Relaxed structures from a DFT study of an O vacancy near the interface of amorphous Al2O3 on bixbyite In2O3(001)

They can include metastable forms and reference structures, such as a clean host or a free molecule. Learned potentials proposed many of the starting structures, and made any amorphous part.

A periodic cell (Al44In48O137, charge +1, net moment 1 μB), relaxed in HSE06:
229
Lattice="10.1571 0 0 0 10.1571 0 0 0 26.5713" pbc="T T T"
O 9.573 3.178 0.007
O 6.494 3.961 0.19
O 1.936 4.536 0.185
O 3.847 9.44 0.351
In 2.649 7.729 0.899
In 0.081 4.942 1.018
In 7.868 2.657 1.134
In 7.595 7.72 1.137
In 0.185 9.806 1.067
In 5.266 0.534 1.237
In 2.707 2.834 1.154
In 5.306 5.396 1.188
O 9.29 1.209 2.121
O 1.179 6.4 2.144
O 6.303 9.065 2.136
O 4.176 4.042 2.24
O 3.969 6.788 2.323
O 1.691 9.145 2.42
O 3.635 1.363 2.51
O 8.743 4.125 2.479
O 6.755 6.305 2.507
O 9.052 8.636 2.495
O 6.472 1.693 2.633
O 1.371 3.595 2.65
In 7.79 0.097 3.33
In 2.63 5.205 3.308
In 0.482 7.728 3.64
In 5.493 7.698 3.632
In 4.905 2.658 3.737
In 9.944 2.676 3.654
In 2.534 0.274 3.893
In 7.78 5.21 4.038
O 1.297 1.724 4.844
O 6.429 3.651 4.826
O 9.105 6.804 4.814
O 8.723 1.229 4.877
O 3.648 4.066 4.912
O 1.735 6.339 4.891
O 6.639 9.164 4.861
O 4.051 1.181 5.215
O 9.193 4.022 5.249
O 6.319 6.416 5.234
O 1.396 9.107 5.192
In 0.157 0.48 6.226
In 2.681 2.68 6.24
In 7.788 2.698 6.233
In 5.221 4.866 6.234
In 0.135 5.556 6.236
In 7.739 7.759 6.218
In 2.622 7.711 6.288
In 5.282 10.024 6.292
O 9.199 9.102 7.146
O 6.354 1.391 7.205
O 1.27 4.03 7.213
O 4.1 6.419 7.191
O 3.673 9.174 7.457
O 1.731 1.258 7.575
O 9.135 1.718 7.638
O 6.804 4.126 7.562
O 8.73 6.359 7.558
O 4.032 3.64 7.667
O 1.322 6.778 7.671
O 6.441 8.765 7.65
In 7.788 0.178 8.429
In 2.694 5.211 8.458
In 0.503 2.697 8.78
In 5.588 2.725 8.809
In 4.888 7.774 8.755
In 9.947 7.778 8.777
In 2.691 0.165 9.102
In 7.779 5.246 9.106
O 6.432 6.826 9.841
O 6.812 1.3 9.939
O 4.026 1.734 9.929
O 9.128 3.67 9.876
O 1.35 8.761 9.864
O 8.751 9.212 9.929
O 1.717 4.12 9.99
O 3.651 6.385 9.953
O 1.27 1.362 10.345
O 6.382 4.078 10.315
O 9.202 6.435 10.334
O 4.102 9.158 10.267
In 5.206 0.542 11.322
In 7.804 2.727 11.297
In 0.153 4.89 11.32
In 5.266 5.621 11.3
In 2.695 7.829 11.295
In 7.739 7.798 11.293
In 0.138 10.007 11.31
In 2.688 2.688 11.36
O 4.139 4.056 12.171
O 6.301 9.154 12.21
O 1.253 6.445 12.345
O 9.195 1.386 12.373
O 6.427 1.827 12.618
O 6.815 6.38 12.612
O 9.112 8.782 12.63
O 1.702 9.208 12.641
O 8.772 4.137 12.653
O 4.042 6.896 12.676
O 3.632 1.327 12.839
O 1.373 3.668 12.759
In 7.687 0.153 13.421
In 2.748 5.292 13.4
In 4.938 2.765 13.844
In 0.412 7.762 13.799
In 10.004 2.753 13.936
In 5.519 7.766 13.937
In 7.894 5.329 14.173
In 2.557 0.092 14.279
O 3.887 4.311 14.824
O 8.941 7 14.873
O 6.995 8.974 14.851
O 4.175 9.1 14.979
O 1.072 1.445 15.091
O 6.737 3.6 15.069
O 8.686 1.148 15.188
O 5.812 1.293 15.179
O 2.144 6.306 15.249
O 6.133 6.173 15.258
O 9.373 4.183 15.364
O 1.113 8.942 15.413
Al 7.269 2.032 15.785
Al 8.005 8.092 15.926
Al 4.777 0.207 16.061
Al 10.151 0.198 16.093
Al 6.014 4.745 16.238
O 3.343 1.21 16.277
Al 3.1 4.971 16.299
O 1.646 3.914 16.446
Al 1.722 7.325 16.677
Al 1.917 2.127 16.761
Al 0.086 4.79 16.759
O 9.139 9.075 16.899
O 4.641 4.103 17.154
O 0.176 6.521 17.234
O 7.05 7.646 17.337
O 7.465 4.893 17.374
O 0.624 1.106 17.539
O 7.335 2.106 17.55
O 5.639 9.994 17.52
O 3.027 6.236 17.602
O 1.443 8.56 17.983
Al 9.844 8.136 18.326
Al 8.015 3.515 18.421
O 9.79 3.978 18.372
Al 7.47 6.328 18.38
O 2.425 2.817 18.522
Al 5.873 8.436 18.471
Al 4.148 3.236 18.601
Al 6.527 0.88 18.708
O 4.187 8.214 18.932
O 5.963 6.516 19.236
Al 0.732 0.715 19.279
Al 3.784 6.418 19.305
Al 2.582 8.758 19.292
O 5 1.834 19.384
O 8.78 6.974 19.414
Al 1.094 3.588 19.471
O 6.83 9.438 19.559
O 9.731 9.523 19.609
O 6.907 3.931 19.706
O 4.207 4.592 19.711
O 2.425 0.279 19.777
O 7.699 1.465 20.035
O 2.199 7.26 20.119
O 0.267 2.18 20.2
O 1.819 4.725 20.618
Al 5.901 5.296 20.601
Al 8.221 9.871 20.648
Al 3.929 1.018 20.776
Al 6.489 2.579 20.916
O 4.376 6.359 21.191
Al 8.504 6.831 21.224
Al 1.567 6.311 21.45
O 3.085 2.435 21.532
Al 3.619 4.224 21.489
Al 9.3 2.288 21.629
O 5.542 1.228 21.736
O 7.26 5.726 21.687
O 5.437 3.944 21.785
O 7.853 8.41 21.785
O 3.732 9.496 21.776
O 10.006 6.181 21.938
O 9.153 0.549 22.03
O 7.777 2.99 22.09
Al 4.001 7.734 22.212
O 0.204 3.402 22.566
O 2.362 7.31 22.75
Al 1.883 2.814 22.914
O 1.47 0.946 22.957
Al 6.909 4.24 23.076
O 2.78 4.478 23.06
Al 2.924 10.155 23.193
Al 6.919 8.322 23.338
Al 10.145 0.06 23.403
Al 9.951 4.994 23.35
Al 5.705 1.195 23.48
O 5.21 7.754 23.517
O 0.114 8.552 23.943
O 6.875 10.033 23.991
O 4.087 0.916 24.129
O 8.422 4.721 24.117
O 6.154 2.733 24.171
O 6.108 5.395 24.165
O 7.944 7.416 24.424
O 0.877 5.858 24.49
Al 1.75 7.646 24.47
O 2.506 9.298 24.621
O 1.674 3.02 24.689
O 9.468 1.016 24.793
Al 4.843 6.367 24.907
Al 2.399 4.784 25.014
Al 7.498 5.837 25.213
Al 7.902 0.331 25.385
O 3.142 6.796 25.369
Al 9.452 7.782 25.39
O 4.191 4.608 25.539
Al 0.443 2.188 25.607
Al 5.306 3.233 25.625
Al 3.201 0.431 25.744
O 6.051 6.734 26.29
O 0.873 8.057 26.326
O 8.607 9.136 26.328
O 4.216 1.966 26.436
O 6.926 1.144 26.536
O 8.797 6.337 26.514
O 1.563 1.101 26.562

A periodic cell (Al44In48O137, charge -1, net moment 1 μB), relaxed in HSE06:
229
Lattice="10.1571 0 0 0 10.1571 0 0 0 26.5713" pbc="T T T"
O 6.436 4.019 0.147
O 1.912 4.503 0.235
O 3.851 9.485 0.334
In 2.642 7.773 0.916
In 7.843 2.698 1.119
In 0.052 4.957 1.079
In 0.17 9.844 1.074
In 5.276 0.556 1.243
In 2.7 2.809 1.214
In 7.568 7.758 1.206
In 5.341 5.452 1.281
O 9.285 1.252 2.091
O 1.14 6.429 2.134
O 4.189 4.029 2.225
O 3.921 6.751 2.235
O 6.284 9.108 2.174
O 1.692 9.178 2.388
O 3.651 1.359 2.517
O 8.708 4.15 2.473
O 9.06 8.678 2.486
O 6.484 1.738 2.612
O 6.716 6.38 2.573
O 1.355 3.627 2.659
In 7.795 0.128 3.346
In 2.643 5.234 3.292
In 0.485 7.757 3.645
In 9.958 2.688 3.675
In 4.921 2.679 3.754
In 5.299 7.84 3.797
In 2.632 0.204 3.933
In 7.774 5.262 4.064
O 1.351 1.709 4.814
O 6.45 3.667 4.827
O 9.128 6.828 4.806
O 8.761 1.27 4.864
O 3.669 4.103 4.899
O 1.744 6.343 4.859
O 6.763 9.23 4.909
O 4.1 1.229 5.228
O 9.211 4.051 5.237
O 1.383 9.106 5.177
O 6.36 6.436 5.28
In 0.191 0.487 6.215
In 2.704 2.696 6.225
In 7.815 2.717 6.237
In 5.253 4.886 6.242
In 0.176 5.584 6.223
In 2.744 7.721 6.188
In 7.775 7.783 6.224
In 5.316 10.028 6.288
O 6.383 1.403 7.212
O 1.291 4.043 7.203
O 4.141 6.422 7.212
O 9.235 9.119 7.159
O 3.704 9.191 7.468
O 1.756 1.269 7.566
O 9.159 1.728 7.628
O 6.831 4.131 7.568
O 8.775 6.367 7.558
O 1.388 6.818 7.62
O 4.052 3.649 7.661
O 6.47 8.775 7.67
In 7.819 0.185 8.427
In 2.711 5.234 8.44
In 0.529 2.703 8.767
In 5.603 2.725 8.8
In 4.91 7.784 8.753
In 9.999 7.782 8.754
In 2.715 0.16 9.086
In 7.809 5.249 9.096
O 6.452 6.818 9.841
O 4.048 1.73 9.932
O 9.147 3.665 9.876
O 1.373 8.761 9.877
O 8.775 9.211 9.933
O 6.83 1.291 9.953
O 1.742 4.127 9.986
O 3.67 6.382 9.965
O 1.288 1.362 10.343
O 6.403 4.071 10.317
O 9.231 6.441 10.33
O 4.121 9.153 10.283
In 5.227 0.533 11.317
In 2.706 2.681 11.346
In 7.814 2.717 11.291
In 0.17 4.885 11.302
In 5.278 5.609 11.283
In 2.712 7.823 11.292
In 7.758 7.794 11.271
In 0.153 10.005 11.299
O 4.163 4.04 12.179
O 6.313 9.139 12.224
O 9.208 1.375 12.389
O 1.262 6.432 12.355
O 6.448 1.81 12.647
O 8.782 4.128 12.647
O 6.824 6.378 12.608
O 9.117 8.779 12.635
O 4.051 6.882 12.686
O 1.703 9.19 12.659
O 1.387 3.653 12.758
O 3.644 1.306 12.851
In 7.702 0.131 13.423
In 2.762 5.277 13.381
In 0.405 7.748 13.786
In 4.939 2.736 13.851
In 10.017 2.737 13.915
In 5.538 7.757 13.921
In 7.891 5.317 14.147
In 2.578 0.061 14.276
O 3.852 4.267 14.822
O 8.931 6.988 14.873
O 6.996 8.968 14.88
O 4.178 9.053 14.996
O 1.072 1.404 15.086
O 6.732 3.575 15.091
O 8.687 1.12 15.217
O 5.8 1.259 15.228
O 9.352 4.16 15.34
O 6.134 6.159 15.255
O 2.144 6.275 15.258
O 1.113 8.893 15.442
Al 7.262 2.003 15.791
Al 8.002 8.07 15.946
Al 4.782 0.142 16.094
Al 10.144 0.168 16.09
Al 6.02 4.742 16.238
O 3.345 1.157 16.279
Al 3.059 4.935 16.284
O 1.611 3.864 16.429
Al 1.918 2.08 16.725
Al 0.064 4.772 16.721
Al 1.67 7.304 16.661
O 9.144 9.054 16.924
O 4.635 4.099 17.129
O 0.118 6.501 17.206
O 7.45 4.883 17.396
O 7.063 7.617 17.365
O 0.633 1.071 17.532
O 7.309 2.06 17.565
O 2.86 6.128 17.641
O 5.572 9.902 17.595
O 1.461 8.5 18.026
O 9.758 3.938 18.316
Al 7.99 3.485 18.406
Al 7.578 6.326 18.399
Al 9.864 8.128 18.356
O 2.45 2.768 18.476
Al 4.166 3.203 18.558
Al 5.852 8.306 18.578
Al 6.511 0.819 18.722
O 4.142 8.005 18.988
Al 0.752 0.698 19.267
Al 1.089 3.579 19.348
O 5.009 1.821 19.387
Al 3.368 6.23 19.391
O 6.198 6.594 19.399
O 8.889 6.953 19.448
Al 2.593 8.713 19.354
O 6.816 9.413 19.602
O 9.736 9.53 19.61
O 6.927 3.905 19.722
O 4.28 4.569 19.655
O 2.45 0.263 19.766
O 7.713 1.444 20.058
O 0.288 2.184 20.158
O 1.872 4.865 20.256
O 2.104 7.315 20.291
Al 5.932 5.31 20.592
Al 8.234 9.829 20.66
Al 3.918 1.021 20.776
Al 6.47 2.569 20.917
O 4.274 6.266 21.21
Al 8.55 6.783 21.249
Al 3.668 4.248 21.408
Al 9.233 2.261 21.541
O 3.083 2.482 21.508
Al 1.649 6.159 21.629
O 5.516 1.229 21.737
O 7.295 5.676 21.728
O 5.43 3.949 21.781
O 7.884 8.37 21.796
O 3.72 9.502 21.772
O 9.164 0.535 22.015
O 10.037 6.116 21.985
O 7.736 2.946 22.111
Al 3.967 7.722 22.191
O 0.121 3.394 22.476
O 2.476 4.68 22.683
Al 1.799 2.865 22.8
O 2.373 7.361 22.845
O 1.476 0.981 22.939
Al 6.922 4.242 23.087
Al 2.918 0.004 23.199
Al 6.923 8.306 23.338
Al 10.148 0.09 23.407
Al 9.938 4.957 23.389
Al 5.714 1.199 23.482
O 5.205 7.745 23.474
O 0.084 8.586 23.958
O 6.886 10.034 23.976
O 4.094 0.922 24.119
O 6.141 2.743 24.166
O 8.413 4.697 24.163
O 6.107 5.4 24.164
O 7.93 7.402 24.435
O 0.837 5.881 24.538
Al 1.726 7.71 24.525
O 1.615 3.164 24.575
O 2.473 9.359 24.648
O 9.473 1.065 24.781
Al 4.808 6.349 24.893
Al 2.302 4.879 25.13
O 4.082 4.586 25.279
Al 7.465 5.832 25.257
Al 7.909 0.358 25.379
O 3.109 6.81 25.417
Al 9.419 7.795 25.411
Al 0.449 2.269 25.576
Al 5.247 3.282 25.58
Al 3.207 0.486 25.746
O 6 6.727 26.28
O 0.858 8.083 26.314
O 8.588 9.163 26.326
O 4.201 2.014 26.42
O 1.574 1.187 26.516
O 6.921 1.181 26.511
O 9.554 3.231 26.553
O 8.755 6.367 26.55

A periodic cell (Al88In96O275, charge +2), relaxed in HSE06:
459
Lattice="10.1571 10.1571 0 -10.1571 10.1571 0 0 0 26.5713" pbc="T T T"
O -0.573 13.374 -0.002
O -3.713 3.994 0.177
O -3.719 14.132 0.173
O 1.941 14.702 0.236
O 1.951 4.508 0.255
O -6.296 9.496 0.37
O 3.863 9.501 0.374
In -7.484 7.778 0.94
In 2.69 7.789 0.941
In 0.191 9.836 1.046
In -2.28 2.702 1.101
In 0.095 4.962 1.077
In -2.555 7.756 1.141
In 7.64 7.766 1.092
In -2.292 12.833 1.107
In 0.075 15.118 1.056
In 0.214 20.003 1.068
In 2.702 2.804 1.236
In 5.362 5.421 1.243
In -4.872 10.735 1.248
In 5.298 10.748 1.212
In 2.711 12.997 1.178
In -4.819 5.445 1.252
O -0.858 1.247 2.103
O -3.842 9.098 2.136
O 6.333 9.093 2.095
O -0.848 11.387 2.108
O 1.254 6.441 2.153
O 4.181 14.22 2.24
O 1.162 16.58 2.156
O -6.17 6.796 2.328
O -5.981 14.258 2.25
O -8.459 9.168 2.418
O 1.706 9.196 2.425
O -1.415 4.139 2.479
O -3.373 6.346 2.523
O 4.03 6.893 2.473
O -1.071 8.655 2.484
O 3.648 11.543 2.511
O -1.424 14.284 2.475
O -3.304 16.465 2.476
O -1.113 18.833 2.494
O -6.506 11.524 2.556
O -3.667 11.892 2.634
O 6.476 11.884 2.618
O 1.364 3.644 2.693
O 1.372 13.762 2.669
In -2.342 10.276 3.329
In 7.793 10.294 3.305
In 2.627 15.392 3.311
In 2.645 5.238 3.356
In 5.656 7.685 3.568
In 0.494 7.755 3.646
In -0.192 2.659 3.671
In -4.646 7.764 3.662
In 4.908 12.839 3.742
In -0.226 12.861 3.663
In 0.465 17.917 3.653
In -5.252 12.838 3.764
In 2.479 10.523 3.877
In -2.377 5.223 4.048
In -7.501 10.308 3.987
In -2.355 15.364 4.062
O 1.319 1.688 4.832
O -1.026 6.799 4.809
O -6.158 8.724 4.753
O 6.498 9.183 4.83
O 6.427 13.819 4.829
O -3.726 13.851 4.824
O -1.098 16.989 4.811
O 3.641 4.125 4.921
O 1.74 6.395 4.922
O -3.371 9.181 4.854
O -1.414 11.428 4.87
O 8.69 11.385 4.874
O 1.283 11.926 4.869
O 3.651 14.228 4.912
O 1.712 16.497 4.882
O -0.967 4.017 5.245
O -3.834 6.424 5.225
O 6.282 6.45 5.217
O -8.912 9.099 5.208
O 1.437 9.142 5.188
O 4.034 11.321 5.199
O -6.072 11.489 5.277
O -0.966 14.2 5.265
In 0.142 0.48 6.22
In -2.377 2.714 6.241
In 2.668 2.681 6.234
In 0.114 5.55 6.249
In -7.489 7.772 6.215
In -2.409 7.775 6.207
In 7.715 7.767 6.241
In -4.935 9.963 6.21
In 0.145 10.666 6.244
In -2.393 12.852 6.237
In -4.958 15.041 6.244
In 5.218 15.052 6.245
In 0.144 15.749 6.235
In 5.258 10.075 6.34
In 2.674 12.87 6.257
In 2.522 7.732 6.386
O -0.934 9.103 7.144
O 1.259 4.034 7.205
O -6.071 6.427 7.19
O 4.068 6.456 7.172
O -3.821 11.519 7.176
O 6.344 11.575 7.219
O 1.257 14.205 7.215
O -1.02 19.276 7.156
O 3.643 9.187 7.439
O -6.512 9.195 7.54
O -3.375 14.289 7.549
O -1.041 1.725 7.629
O -3.365 4.137 7.562
O -1.447 6.363 7.553
O -3.739 8.754 7.618
O 6.404 8.781 7.642
O -8.454 11.423 7.583
O 1.727 11.429 7.578
O -1.04 11.88 7.642
O -1.447 16.52 7.553
O 1.32 16.974 7.639
O 1.278 6.752 7.724
O -6.138 13.821 7.673
O 4.022 13.808 7.67
In -2.413 10.326 8.405
In 7.782 10.347 8.443
In 2.672 15.407 8.446
In 2.68 5.192 8.47
In 0.491 2.688 8.782
In -5.296 7.794 8.756
In -0.251 7.781 8.799
In 4.87 7.77 8.759
In -4.591 12.857 8.789
In 0.489 12.868 8.782
In 5.568 12.899 8.822
In -0.213 17.939 8.771
In -2.398 5.252 9.111
In -7.481 10.315 9.111
In 2.665 10.333 9.119
In -2.391 15.395 9.102
O -3.749 6.831 9.838
O 6.416 6.82 9.828
O -1.05 3.663 9.867
O 3.635 6.383 9.942
O 1.33 8.763 9.861
O -1.441 9.216 9.921
O 8.732 9.208 9.93
O -3.37 11.446 9.934
O 6.789 11.456 9.943
O -6.149 11.887 9.927
O 4.01 11.885 9.925
O -1.051 13.823 9.87
O 1.326 18.912 9.884
O 1.697 4.108 9.99
O 1.703 14.284 9.98
O 3.631 16.547 9.955
O -3.79 4.078 10.317
O -0.981 6.431 10.34
O -6.074 9.153 10.311
O 4.082 9.154 10.253
O 1.248 11.522 10.346
O -3.795 14.223 10.295
O -0.97 16.589 10.322
O 1.25 1.355 10.353
In -2.374 2.718 11.301
In 0.131 4.875 11.316
In -4.918 5.618 11.295
In 5.249 5.601 11.291
In -7.478 7.824 11.307
In -2.448 7.798 11.294
In 2.675 7.82 11.294
In 7.724 7.79 11.286
In 0.114 10.007 11.31
In -4.971 10.691 11.332
In 5.187 10.691 11.33
In -2.382 12.872 11.29
In 0.133 15.04 11.314
In 0.124 20.154 11.318
In -7.482 12.828 11.364
In 2.676 12.845 11.357
O -3.871 9.146 12.226
O 6.282 9.141 12.209
O -6.031 14.198 12.161
O 4.128 14.198 12.162
O 1.236 6.432 12.335
O 1.232 16.588 12.347
O -0.987 1.371 12.375
O -0.99 11.531 12.371
O -1.409 4.124 12.638
O -3.365 6.369 12.604
O -1.063 8.776 12.621
O 1.683 9.195 12.638
O -3.748 11.973 12.629
O 6.41 11.969 12.63
O -1.411 14.28 12.634
O -3.361 16.524 12.595
O -1.067 18.929 12.628
O 1.346 3.651 12.747
O -6.133 6.877 12.682
O 4.026 6.879 12.662
O -8.478 9.192 12.657
O 1.346 13.808 12.742
O -6.537 11.461 12.842
O 3.621 11.459 12.828
In 2.732 5.271 13.384
In -2.492 10.292 13.438
In 7.666 10.289 13.432
In 2.73 15.429 13.389
In 0.389 7.749 13.787
In 0.387 17.905 13.796
In -0.166 2.725 13.926
In -4.644 7.741 13.941
In 5.512 7.739 13.931
In -5.24 12.884 13.869
In -0.169 12.885 13.921
In 4.916 12.884 13.866
In -2.289 5.309 14.155
In -2.287 15.465 14.153
In -7.593 10.211 14.289
In 2.562 10.214 14.28
O 3.813 4.237 14.803
O -1.24 6.984 14.848
O 3.811 14.391 14.804
O -3.169 8.947 14.873
O 6.983 8.947 14.865
O -1.244 17.14 14.854
O -5.986 9.048 14.986
O 4.169 9.048 14.974
O 1.059 1.402 15.072
O -3.443 3.566 15.085
O 1.059 11.561 15.066
O -3.441 13.725 15.087
O -4.045 6.137 15.248
O 6.11 6.136 15.239
O 2.149 6.276 15.245
O -1.48 11.282 15.195
O 8.675 11.279 15.195
O -4.349 11.396 15.203
O 5.805 11.394 15.201
O 2.151 16.432 15.25
O -0.818 4.16 15.327
O -0.814 14.319 15.328
O 1.104 8.899 15.419
O 1.104 19.054 15.428
Al -2.902 12.158 15.793
Al 7.252 12.155 15.79
Al -2.149 8.065 15.945
Al 8 8.068 15.944
Al -0.015 0.167 16.089
Al -5.372 10.29 16.088
Al -0.013 10.325 16.085
Al 4.781 10.287 16.083
O -6.814 11.312 16.242
O 3.34 11.31 16.235
Al -4.124 4.734 16.259
Al 3.054 4.917 16.282
Al -4.126 14.895 16.256
Al 3.058 15.075 16.284
O 1.598 3.857 16.412
O 1.601 14.016 16.414
Al 1.921 2.081 16.721
Al 0.051 4.761 16.718
Al 1.672 7.278 16.67
Al 1.922 12.239 16.719
Al 0.056 14.92 16.72
Al 1.676 17.439 16.671
O -1.011 9.055 16.912
O -1.017 19.211 16.913
O -5.527 14.249 17.115
O 4.631 14.247 17.115
O 0.106 6.494 17.185
O 0.113 16.652 17.187
O -2.693 4.87 17.395
O -3.083 7.599 17.358
O 7.061 7.6 17.353
O -2.694 15.031 17.394
O 0.643 1.066 17.525
O 0.646 11.222 17.522
O 2.849 6.107 17.639
O -4.574 9.897 17.584
O 5.571 9.895 17.584
O -2.847 12.217 17.56
O 7.303 12.214 17.557
O 2.861 16.27 17.64
O 1.466 8.484 18.019
O 1.467 18.648 18.016
O -0.39 3.93 18.316
O -0.387 14.091 18.319
Al -2.156 3.468 18.416
Al -2.563 6.315 18.402
Al -0.292 8.132 18.353
Al -2.153 13.631 18.415
Al -2.564 16.478 18.398
Al -0.289 18.291 18.351
O 2.459 2.77 18.462
O 2.458 12.927 18.464
Al -4.289 8.299 18.573
Al 5.859 8.296 18.576
Al -5.98 13.359 18.558
Al 4.175 13.361 18.561
Al -3.639 10.971 18.719
Al 6.51 10.97 18.716
O -6.003 7.999 18.972
O 4.147 7.985 18.975
Al 1.104 3.582 19.348
Al -7.554 8.707 19.342
Al 2.603 8.704 19.346
Al -9.39 10.857 19.266
Al 0.767 10.854 19.262
Al 3.374 6.219 19.391
O -3.945 6.59 19.399
O 6.219 6.594 19.404
O -1.251 6.947 19.447
O -5.139 11.972 19.38
O 5.015 11.974 19.384
Al 1.104 13.735 19.357
Al 3.408 16.395 19.385
O -1.251 17.11 19.441
O -3.328 9.408 19.596
O 6.824 9.409 19.593
O -0.409 9.531 19.6
O -0.409 19.69 19.6
O -3.217 3.908 19.726
O 4.299 4.566 19.654
O -3.214 14.064 19.727
O 4.296 14.728 19.653
O -7.693 10.413 19.765
O 2.465 10.412 19.764
O -2.43 11.601 20.049
O 7.722 11.603 20.044
O 0.308 2.187 20.161
O 0.306 12.337 20.16
O 1.896 4.862 20.265
O 2.125 7.317 20.307
O 1.898 14.996 20.297
O 2.127 17.463 20.284
Al -4.209 5.309 20.596
Al 8.245 9.833 20.648
Al -4.207 15.468 20.594
Al -1.908 9.829 20.653
Al -6.22 11.175 20.77
Al 3.932 11.175 20.773
Al -3.664 12.724 20.916
Al 6.486 12.724 20.915
O -5.86 6.267 21.211
O 4.294 6.258 21.217
Al -1.583 6.779 21.248
Al -1.588 16.94 21.242
Al 3.69 4.247 21.413
Al 3.675 14.406 21.41
Al -0.898 2.265 21.545
Al -0.896 12.416 21.547
O -7.052 12.636 21.509
O 3.1 12.634 21.518
Al 1.677 6.16 21.637
Al 1.674 16.324 21.626
O -2.843 5.678 21.74
O -4.621 11.387 21.735
O 5.533 11.384 21.736
O -2.844 15.837 21.74
O -2.248 8.367 21.796
O 7.904 8.371 21.792
O -6.406 9.502 21.783
O 3.744 9.496 21.784
O -4.704 14.106 21.791
O 5.446 14.106 21.788
O -0.092 6.12 21.999
O -0.971 10.687 22.016
O 9.183 10.693 22.01
O -0.095 16.279 21.984
O -2.399 2.945 22.108
O -2.395 13.1 22.111
Al -6.158 7.724 22.189
Al 3.995 7.718 22.189
O 0.148 3.388 22.493
O 0.152 13.543 22.489
O 2.5 4.671 22.703
O 2.509 14.834 22.729
Al 1.827 2.858 22.801
Al 1.828 13.015 22.813
O 2.418 7.341 22.875
O -8.65 11.137 22.95
O 2.41 17.513 22.852
O 1.501 11.132 22.966
Al -3.208 4.244 23.076
Al -3.212 14.399 23.075
Al -7.204 10.168 23.206
Al 2.946 10.157 23.209
Al -3.205 8.3 23.332
Al 6.948 8.306 23.328
Al 0.019 0.09 23.391
Al -0.182 4.957 23.391
Al 0.013 10.238 23.403
Al -0.182 15.116 23.376
O -4.922 7.728 23.484
O 5.23 7.731 23.488
Al -4.419 11.355 23.475
Al 5.734 11.355 23.476
O 0.132 8.58 23.974
O -3.254 10.025 23.978
O 6.904 10.029 23.98
O 0.135 18.746 23.953
O -6.035 11.089 24.138
O 4.118 11.08 24.134
O -1.707 4.693 24.164
O -4.02 5.38 24.191
O -3.986 12.892 24.175
O 6.176 12.889 24.174
O -1.706 14.848 24.153
O -4.017 15.546 24.191
O -2.196 7.403 24.444
O -2.198 17.57 24.441
Al 1.775 7.707 24.541
O 0.855 16.058 24.549
Al 1.779 17.874 24.523
O 1.651 3.152 24.591
O 0.874 5.883 24.565
O 1.641 13.318 24.597
O -7.645 9.364 24.66
O 2.511 9.354 24.667
O -0.657 1.061 24.778
O -0.667 11.207 24.789
Al -5.314 6.367 24.887
Al 4.84 6.368 24.89
Al 2.322 4.848 25.132
Al 2.327 15.038 25.108
Al -2.643 5.827 25.24
Al -2.632 15.986 25.219
O 4.107 4.605 25.3
O 4.108 14.759 25.315
Al -0.692 7.786 25.401
Al -2.235 10.504 25.372
Al 7.939 10.513 25.362
O 3.15 16.987 25.444
Al -0.672 17.943 25.376
O 3.158 6.846 25.496
Al 0.47 2.257 25.57
Al 0.461 12.413 25.566
Al -4.897 13.434 25.569
Al 5.275 13.451 25.566
Al 3.226 10.642 25.748
Al -6.926 10.643 25.754
O -4.118 6.732 26.295
O 6.026 6.732 26.309
O -1.54 9.152 26.322
O 8.643 9.159 26.307
O 0.891 18.248 26.338
O 0.884 8.095 26.359
O -5.945 12.18 26.445
O 4.227 12.177 26.427
O -1.349 6.351 26.549
O -8.569 11.341 26.541
O -3.208 11.306 26.535
O 1.591 11.343 26.53
O 6.973 11.314 26.532
O -1.349 16.504 26.523
O -0.561 3.228 26.567
